Simulation summary

1. TiV2Ta3Ge3 in Amm2, +6.75% shear strain between [001] and [100]: MS1 calculated energy gap 0.00 eV
2. TiAlO3 in R-3, +1.5% (0001) biaxial strain, out-of-plane dimension fixed: r2SCAN calculated energy gap 0.00 eV